## ordered InSb$_{0.5}$As$_{0.5}$ [No. 115]
r²SCAN+rVV10 results
Λ$_{50}$ at 300 K (phonon BTE, r2SCAN): 215.5 nm
four-phonon (4ph) share of scattering among the phonons responsible for heat transport at 300 K from the Peierls–Boltzmann equation in r2SCAN: 20.0 %

## Ge$_{3}$Te$_{4}$ [No. 166]
r²SCAN+rVV10 results
Λ$_{50}$ at 300 K (phonon BTE, r2SCAN): 10.7 nm

## MgFeO$_{4}$ (magnesium iron oxide) [No. 63]
DFT (r2SCAN) results
Λ$_{50}$ at 300 K (phonon BTE, r2SCAN): 23.2 nm
four-phonon (4ph) share of scattering among the phonons responsible for heat transport at 300 K from the Peierls–Boltzmann equation in r2SCAN: 8.6 %
proportion of κ$_{lat}$ remaining with grain-boundary scattering in 50 nm grains at 300 K (r²SCAN meta-GGA): 62.9 %

## Mo$_{2}$O$_{3}$ (molybdenum(III) oxide) [No. 167]
DFT (r2SCAN) results
Λ$_{50}$ at 300 K (phonon BTE, r2SCAN): 72.8 nm
four-phonon (4ph) share of scattering among the phonons responsible for heat transport at 300 K from the Peierls–Boltzmann equation in r2SCAN: 0.9 %

## NdGa3(BO3)4 [R32]
DFT (r2SCAN) results
Λ$_{50}$ at 300 K (phonon BTE, r2SCAN): 11.2 nm
four-phonon (4ph) share of scattering among the phonons responsible for heat transport at 300 K from the Peierls–Boltzmann equation in r2SCAN: 21.0 %

## LaGaGeH [No. 156]
r²SCAN+rVV10 results
Λ$_{50}$ at 300 K (phonon BTE, r2SCAN): 10.5 nm
four-phonon (4ph) share of scattering among the phonons responsible for heat transport at 300 K from the Peierls–Boltzmann equation in r2SCAN: 8.2 %

## In$_{3}$CrO$_{6}$ (indium chromium oxide) [No. 148]
DFT (r2SCAN) results
Λ$_{50}$ at 300 K (phonon BTE, r2SCAN): 146.8 nm
four-phonon (4ph) share of scattering among the phonons responsible for heat transport at 300 K from the Peierls–Boltzmann equation in r2SCAN: 3.5 %

## Cu2HgSiS4 [Pmn21]
DFT (r2SCAN) results
Λ$_{50}$ at 300 K (phonon BTE, r2SCAN): 93.2 nm
isotopically pure average lattice thermal conductivity at 300 K (r2SCAN, BTE): 1.42 W/m·K
four-phonon (4ph) share of scattering among the phonons responsible for heat transport at 300 K from the Peierls–Boltzmann equation in r2SCAN: 24.5 %

## ordered Hf$_{0.875}$Ti$_{0.125}$O$_{2}$ [No. 2]
DFT (r2SCAN) results
Λ$_{50}$ at 300 K (phonon BTE, r2SCAN): 42.7 nm
four-phonon (4ph) share of scattering among the phonons responsible for heat transport at 300 K from the Peierls–Boltzmann equation in r2SCAN: 5.0 %

## Bi3InSe6 [R3m]
r²SCAN+rVV10 results
Λ$_{50}$ at 300 K (phonon BTE, r2SCAN): 15.5 nm
isotopically pure average lattice thermal conductivity at 300 K (r2SCAN, BTE): 1.01 W/m·K
four-phonon (4ph) share of scattering among the phonons responsible for heat transport at 300 K from the Peierls–Boltzmann equation in r2SCAN: 10.5 %
lattice thermal conductivity along the most conductive direction at 300 K (BTE, r2SCAN): 1.29 W/m·K

## GeMoO$_{4}$ [No. 109]
DFT (r2SCAN) results
Λ$_{50}$ at 300 K (phonon BTE, r2SCAN): 57.4 nm
four-phonon (4ph) share of scattering among the phonons responsible for heat transport at 300 K from the Peierls–Boltzmann equation in r2SCAN: 2.8 %

## CsCu$_{3}$S$_{3}$ (cesium copper sulfide) [No. 223]
DFT (r2SCAN) results
Λ$_{50}$ at 300 K (phonon BTE, r2SCAN): 41.1 nm
four-phonon (4ph) share of scattering among the phonons responsible for heat transport at 300 K from the Peierls–Boltzmann equation in r2SCAN: 12.7 %